Computed values

With r2SCAN, we obtain for Y at the bcc Mo Σ5 (210)[001] symmetric tilt GB (substituting for Mo 2.4 Å from the boundary plane, one solute atom per 0.89 nm²) (remark: this method missed its lab check) a segregation energy from a substitutional site in bulk Mo (negative if bound) of -0.58 eV.
With r2SCAN-D4//ωB97X-D3(BJ), we obtain for the gas-phase protolysis Rh(OH)Cl2 + H2O → Rh(OH)2Cl + HCl (remark: the same calculation in ωB97M-V missed its lab check on transition metals' reaction enthalpies; a ground state's spin is unsure) a reaction enthalpy at 298 K of 43.5 kJ/mol.
With r2SCAN molecular dynamics, we obtain for the recoil ejection of O from the surface of uncovered Cu₂O(111) substrate (kick along the outward normal to the O atom, which has 4 O-Cu bonds to the surface and lies 1.14 Å below the highest atom, 1.24 nm² cell at 0 K, one trajectory after a recoil of 7.456 eV) a greatest force pulling the O back of 4.33 eV/Å, a rise of the O at the greatest force of 1.96 Å, an angle of its flight from the normal (as the O comes clear) of 5 degrees, a kinetic energy of its lateral motion (as the O comes clear) of 0.00 eV, a kinetic energy of the slab (as the O comes clear) of 0.87 eV and a largest displacement in the slab (as the O comes clear) of 0.57 Å.
With r2SCAN, we obtain for an SnS-type monolayer of Sn₂SSe (Sn and S above, Sn and Se below) (uniform polarization reversal at fixed lattice) (remark: not checked against measurements) a switching barrier of 193.12 meV per 4-atom cell.